{"formula": "(111) face of bare silver", "case": "ordered monolayer of the carboxylic acid C7H6O2 (R-COOH → RCOO* + ½ H2, R = phenyl), 4.63 molecules per nm², 2 per cell", "xc": "rev-vdW-DF2", "number of adsorbate–surface bonds averaged over the molecules [per molecule]": 3, "average O(molecule)–Ag(surface) bond distance [Å]": 2.35}
{"formula": "amorphous In-Ga oxide (In:Ga = 1:2)", "case": "O atom (bonded to 2 In and 2 Ga; to 2 In and 1 Ga without the defect; 2.57 Å from the defect) at an O vacancy (charge 0; the missing O was bonded to 1 In and 3 Ga; nearest metals Ga at 1.6 Å, Ga at 1.7 Å, Ga at 2.3 Å, In at 2.7 Å and Ga at 3.2 Å)", "xc": "LAK on r2SCAN geometries", "remark": "such values missed their lab check; a learned potential made the glass", "electric quadrupole coupling constant C_Q of the O-17 nucleus [MHz]": -2.82}
{"formula": "Sn on Ni's site in amorphous Ni55W45", "case": "mean over sites", "xc": "r2SCAN", "remark": "this method missed its lab check; a learned potential made the glass; some hops end in hardly any well; only 1 site gave a value; sites were chosen for an easy hop of the host's atom", "vacancy-hop activation energy relative to Ni self-diffusion (migration barrier difference minus binding energy) [eV]": -0.07}
{"formula": "wurtzite AlN alloyed with Zn and Zr at 16.7% and 16.7% of the cation sites, respectively", "case": "(0001) film at -3% biaxial strain, one quasi-random Al32Zn8Zr8N48 cell, uniform polarization reversal through the layered hexagonal structure", "xc": "LDA", "remark": "not checked against measurements", "energy barrier to polarisation reversal, ΔEb [meV per formula unit]": 487.5, "energy of the switched state referenced to the as-built state, dopants staying on the same sites [meV per formula unit]": -7.3, "Ps along c (ΔP/2) [μC cm⁻²]": 137.5}
{"formula": "vitreous MgSiO3", "case": "reaction Mg-O + HCl → Mg-Cl + H-O of one molecule with one Mg-O bond, at one 3.71 Å bond picked for a low transition state, with the attacked Mg bonded to 5 O, and the leaving O to 2 Si and 1 Mg at angles of 66°, 116° and 143° to the bond", "xc": "PBE0-D3(BJ) on r2SCAN+rVV10 geometries", "remark": "the same calculation in r2SCAN+rVV10 missed its lab check on reaction energies; a learned potential made the glass; other bonds change too; the search is unsure in glasses with a metal; the molecule falls apart with no barrier; the attacked bond doesn't fully break; counted from a lower form of the glass", "reaction energy ΔE referenced to the isolated molecule and the bare glass, negative if favorable [eV]": -0.86}
{"formula": "vitreous Si4O5N2", "case": "reaction Si-N + H2 → Si-H + H-N of one molecule with one Si-N bond, at one 1.71 Å bond picked as typical, with the attacked Si bonded to 1 O and 3 N, and the leaving N to 3 Si at angles of 113° and 119° to the bond, with the molecule beside it, before it reacts", "xc": "r2SCAN+rVV10", "remark": "a learned potential made the glass", "Bader charge on the attacked Si atom [e]": 3.13, "AIM charge on the departing nitrogen atom [e]": -2.32, "net Bader charge on the reacting molecule's attacking H [e]": 0.01, "Bader charge on the transferred H atom [e]": -0.01}
{"formula": "monoclinic ZrO2", "sg": "P21/c", "case": "Sr on Zr's site, charge -1, spin 1/2, about C1 symmetry, nucleus: Zr with 7 O at 2.05 to 2.25 Å, 3.14 Å from the atom with the most spin", "xc": "r2SCAN on HSE06 geometries", "remark": "this charge is never the stable one; the isotropic part is numerically unsure by about 3 MHz; the isotropic part lacks core polarization; in a test radical the isotropic part was over 25% off the all-electron value", "⁹¹Zr isotropic hyperfine coupling constant [MHz]": 4.18}
{"formula": "ZB gallium arsenide", "case": "N(As)–Te(As), charge +1, Cs symmetry, atom: the defect's N, with 4 Ga as neighbours", "xc": "r2SCAN", "largest wavenumber from the one-atom partial Hessian (rest of the lattice frozen) [cm-1]": 469, "Einstein wavenumber along the intermediate principal axis (all other atoms fixed) [cm-1]": 433, "single-atom vibrational frequency in the softest direction with all other atoms frozen [cm-1]": 429}